DFT results

DFT (PBEsol) run on InSe, ultrathin sheet finished: valence band maximum below the vacuum level = 6.02 eV
HSE06 hybrid DFT run on Sr2Sn3O8(110) surface (C2/m), 5.6 Å thick film finished: valence band maximum below the vacuum level = 6.33 eV